With r2SCAN+rVV10, we obtain for Zr(NMe2)4 adsorbed on hydroxylated α-Al2O3(0001), with 15.3 bridging OH per nm² (coverage 0.73 per nm², intact) a sum of the net atomic Bader charges over the adsorbate of 0.12 e and an adsorbate-induced shift of the vacuum level of 0.30 eV.
Calculations on CNC(CH2)NC adsorbed on Ru(0001) with rev-vdW-DF2 yield a Bader net charge Q_ads of -1.32 e, a change in work function due to adsorption of one adsorbate per 1.02 nm² of -0.06 eV and an ω_max of the adsorbate (harmonic) of 3082 cm-1.
Calculations on adsorbed BHF on Mo(110) with rev-vdW-DF2 yield a Bader net charge Q_ads of -0.62 e, a change in work function due to adsorption of one adsorbate per 1.12 nm² of 0.18 eV and an ω_max of the adsorbate (harmonic) of 1672 cm-1.
With r2SCAN+rVV10, we obtain for Mo(CO)6 on bare C54-phase TiSi2(001) (coverage 0.64 per nm², intact) (remark: the thin slab distorts; the surface is metastable, as it has a lower form; at best metastable, as a reacted form is lower in r2SCAN+rVV10) a sum of the net atomic Bader charges over the adsorbate of -4.99 e and a change in work function on adsorption (ΔΦ) of 0.66 eV.
Calculations on Mo((CH3)3CNH2)N adsorbed on Mo/N-terminated β-Mo2N(001) with rev-vdW-DF2 yield a Bader net charge Q_ads of -0.27 e, a change in work function due to adsorption of one adsorbate per 1.08 nm² of -1.16 eV and an ω_max of the adsorbate (harmonic) of 3350 cm-1.
With rev-vdW-DF2, we obtain for cyclo-C(CHCH2)CHCHCHCH_ads at the Al/Ir-terminated IrAl(110) surface a Bader net charge Q_ads of -0.69 e, a change in work function due to adsorption of one adsorbate per 1.02 nm² of -0.94 eV and an ω_max of the adsorbate (harmonic) of 3084 cm-1.
Calculations on adsorbed SiCl2I on Si-terminated Mo5Si3(110) with rev-vdW-DF2 yield a Bader net charge Q_ads of -0.69 e, a change in work function due to adsorption of one adsorbate per 1.01 nm² of -0.08 eV and an ω_max of the adsorbate (harmonic) of 388 cm-1.
Calculations on HfCl4 on fully dehydroxylated α-quartz SiO2(0001), closed by siloxane bridges (coverage 0.70 per nm², intact) with r2SCAN+rVV10 yield a sum of the net atomic Bader charges over the adsorbate of 0.02 e and an adsorbate-induced shift of the vacuum level of 0.07 eV.
With r2SCAN+rVV10, we obtain for H2O on GaN(0001) with 0.75 F per top Ga atom (coverage 0.95 per nm², intact) (remark: the slab has an unscreened polarization field; a bond of the surface opens) a sum of the net atomic Bader charges over the adsorbate of 0.11 e and an adsorbate-induced shift of the vacuum level of -0.05 eV.
Calculations on NF3 on 1 ML OH-capped 4H-SiC(0001) (one OH atop each top Si) (coverage 1.02 per nm², intact) with r2SCAN+rVV10 (remark: an idealized termination) yield a sum of the net atomic Bader charges over the adsorbate of 0.00 e and an adsorbate-induced shift of the vacuum level of 0.04 eV.
With rev-vdW-DF2, we obtain for CHCCC adsorbate on the aluminum-terminated (001) face of θ-CuAl2 a Bader net charge Q_ads of -3.44 e, a change in work function due to adsorption of one adsorbate per 1.46 nm² of 0.16 eV and an ω_max of the adsorbate (harmonic) of 2956 cm-1.
With r2SCAN+rVV10, we obtain for SiH2(NEt2)2 adsorbed on chlorinated monoclinic HfO2(-111), with 2.3 terminal Cl and 6.9 bridging Cl per nm² (coverage 0.57 per nm², intact) a sum of the net atomic Bader charges over the adsorbate of 0.02 e and an adsorbate-induced shift of the vacuum level of -0.22 eV.
Calculations on adsorbed CH on Al/Rh-terminated RhAl(110) with rev-vdW-DF2 yield a Bader net charge Q_ads of -1.42 e, a change in work function due to adsorption of one adsorbate per 1.01 nm² of -0.10 eV and an ω_max of the adsorbate (harmonic) of 2990 cm-1.
Calculations on SiF4 adsorbed on hydroxylated bixbyite Y2O3(111), with 3.1 bridging OH per nm² (coverage 0.52 per nm², intact) with r2SCAN+rVV10 yield a sum of the net atomic Bader charges over the adsorbate of -0.12 e and an adsorbate-induced shift of the vacuum level of 0.65 eV.
With r2SCAN+rVV10, we obtain for SiH3(NMe2) adsorbed on Si(111), with one H on each top Si atom (coverage 0.87 per nm², intact) a sum of the net atomic Bader charges over the adsorbate of 0.00 e and an adsorbate-induced shift of the vacuum level of -0.10 eV.
Calculations on CH4 adsorbed on hydroxylated rutile SnO2(110), with 4.7 terminal OH and 4.7 bridging OH per nm² (coverage 0.78 per nm², intact) with r2SCAN+rVV10 yield a sum of the net atomic Bader charges over the adsorbate of 0.00 e and an adsorbate-induced shift of the vacuum level of -0.01 eV.
With rev-vdW-DF2, we obtain for adsorbed CH3NCH(O)O on Cu(111) (remark: some starts fell apart, so it may be short-lived) a Bader net charge Q_ads of -1.54 e, a change in work function due to adsorption of one adsorbate per 0.9 nm² of -0.31 eV and an ω_max of the adsorbate (harmonic) of 2988 cm-1.
Calculations on atomically adsorbed chlorine on SiCl-covered CoSi2(111) (Si-terminated, initial SiCl coverage 5.4/nm²) (1.12 nm² cell) with rev-vdW-DF2 yield a Bader net charge Q_ads of -0.64 e, a ΔΦ_ads of -0.04 eV and an ω_max of the adsorbate (harmonic) of 255 cm-1.
Calculations on SiMe2Cl2 adsorbed on bare W(110) (coverage 0.88 per nm², intact) with r2SCAN+rVV10 (remark: at best metastable, as a reacted form is lower in r2SCAN+rVV10) yield a sum of the net atomic Bader charges over the adsorbate of -0.06 e and a change in work function on adsorption (ΔΦ) of -1.51 eV.
With rev-vdW-DF2, we obtain for COOH adsorbed on the Rh(111) surface precovered with 6.0 × 10^14 Cl atoms/cm² (1.01 nm² cell) a Bader net charge Q_ads of -0.20 e, a ΔΦ_ads of 0.33 eV and an ω_max of the adsorbate (harmonic) of 2921 cm-1.
Calculations on SiI3 on Co/Si-terminated CoSi(100) with 7.7 preadsorbed O atoms/nm² (1.17 nm² cell) with rev-vdW-DF2 (remark: the surface itself rearranges; the layer rearranges into a lower form than its reference; the layer has a lower arrangement that the search missed) yield a Bader net charge Q_ads of 0.15 e, a ΔΦ_ads of 0.00 eV and an ω_max of the adsorbate (harmonic) of 427 cm-1.
With rev-vdW-DF2, we obtain for adsorbed SiH2F on Si/Ti-terminated Ti5Si3(0001) (remark: the program warned about an electronic state) a Bader net charge Q_ads of -0.78 e, a change in work function due to adsorption of one adsorbate per 1.44 nm² of 0.24 eV and an ω_max of the adsorbate (harmonic) of 1649 cm-1.
With r2SCAN+rVV10, we obtain for SiMe3(NMe2) adsorbed on Ge(100)-(2×1), with one Cl on each dimer atom (coverage 0.78 per nm², intact) a sum of the net atomic Bader charges over the adsorbate of 0.09 e and an adsorbate-induced shift of the vacuum level of -0.38 eV.
With rev-vdW-DF2, we obtain for adsorbed CHCH(C)O on Ir(211) a Bader net charge Q_ads of -0.80 e, a change in work function due to adsorption of one adsorbate per 1.09 nm² of -0.17 eV and an ω_max of the adsorbate (harmonic) of 3009 cm-1.
Calculations on BF3 on clean monoclinic ZrO2(-111) (coverage 0.75 per nm², intact) with r2SCAN+rVV10 yield a sum of the net atomic Bader charges over the adsorbate of -0.03 e and an adsorbate-induced shift of the vacuum level of 0.59 eV.
Calculations on Pt(MeCp)(CH3) adsorbed on Si-terminated PtSi(011) (axes b < a < c) with rev-vdW-DF2 yield a Bader net charge Q_ads of -0.75 e, a change in work function due to adsorption of one adsorbate per 1.58 nm² of -0.62 eV and an ω_max of the adsorbate (harmonic) of 3114 cm-1.
With rev-vdW-DF2, we obtain for chd adsorbed on Al-terminated RuAl(100) precovered with 9.3 Al per nm² (1.07 nm² cell, chd: 1,3-cyclohexadiene) a Bader net charge Q_ads of -1.32 e, a ΔΦ_ads of -0.36 eV and an ω_max of the adsorbate (harmonic) of 3048 cm-1.
Calculations on CH3O adsorbed on Si-terminated tetragonal WSi2(112) with rev-vdW-DF2 yield a Bader net charge Q_ads of -0.81 e, a change in work function due to adsorption of one adsorbate per 1.24 nm² of -0.17 eV and an ω_max of the adsorbate (harmonic) of 3019 cm-1.
Calculations on adsorbed Ta(NH2)(HF)F on ε-TaN(10-11) (N termination) with rev-vdW-DF2 yield a Bader net charge Q_ads of 0.50 e, a change in work function due to adsorption of one adsorbate per 1.12 nm² of 0.26 eV and an ω_max of the adsorbate (harmonic) of 3413 cm-1.
With r2SCAN+rVV10, we obtain for CH4 adsorbed on β-Si3N4(0001) with 6.0 NH2 and 6.0 NH per nm² (coverage 0.67 per nm², intact) a sum of the net atomic Bader charges over the adsorbate of -0.01 e and an adsorbate-induced shift of the vacuum level of 0.04 eV.
With r2SCAN+rVV10, we obtain for CF2 at the clean hexagonal La2O3(0001) surface (coverage 0.83 per nm², intact) (remark: at best metastable, as a reacted form is lower in r2SCAN+rVV10) a sum of the net atomic Bader charges over the adsorbate of -0.20 e and an adsorbate-induced shift of the vacuum level of 0.74 eV.
With r2SCAN+rVV10, we obtain for clean anatase TiO2(101) with adsorbed GeH4 (coverage 0.86 per nm², intact) a sum of the net atomic Bader charges over the adsorbate of 0.04 e and an adsorbate-induced shift of the vacuum level of -0.27 eV.